BN (F-43m), Si on B's site next to a vacancy of N, in its lowest form at each charge by DD-r²SCAN (remark: not checked against measurements) → lowest eigenvalue of the elastic dipole tensor in charge state +2, with the Fermi level at the VBM (positive for lattice expansion) 3.0 eV, intermediate principal double-force moment of the defect (elastic dipole, positive = expansive), charge +2, Fermi level at the top of the valence band 17.7 eV, largest principal value of the elastic dipole tensor in charge state +2 with the Fermi level at the VBM (positive for lattice expansion) 17.7 eV
amorphous ternary oxide containing indium and zinc in a mole ratio of 1 to 5, O atom (bonded to 2 In and 2 Zn; 3.89 Å from the defect) at interstitial H (charge +1; as a hydroxyl; nearest metals Zn at 2.3 Å, Zn at 2.4 Å, Zn at 2.5 Å, Zn at 2.6 Å and Zn at 3.1 Å) by r2SCAN meta-GGA (remark: such values missed their lab check; a learned potential made the glass) → ¹⁷O NMR quadrupolar coupling parameter C_Q 2.31 MHz, quadrupole asymmetry parameter η 0.05
disilicon dinitride oxide (Cmc21), Si2N2O-type (a > b > c), shear in the [010] direction on the (001) plane, remaining stresses relaxed to zero by r2SCAN meta-GGA → ΔV/V_0 at shear strain γ = 1.4% 0.0 %, ΔV/V_0 at shear strain γ = 3.5% -0.1 %, ΔV/V_0 at shear strain γ = 7% -0.2 %, ΔV/V_0 at shear strain γ = 10.5% -0.5 %, ΔV/V_0 at shear strain γ = 14% -1.0 %, ΔV/V_0 at shear strain γ = 17.5% -1.6 %
bare, unpassivated (001) surface of the C54 polymorph of TiSi2, surface Ti atom (bonded to 8 Si, and to S of the adsorbate; level with the adsorbate-free surface's top heavy atom) beside intact adsorbed COS, coverage 0.64 × 10¹⁴ cm⁻² by RPBE ΔSCF on r²SCAN+rVV10 geometries (remark: its lab check passed, but had no case like this; the thin slab distorts; the surface is metastable, as it has a lower form; partly dissociated, with a bond stretched by over 18%) → Ti 2p3/2 core-level shift with respect to the substrate line 0.46 eV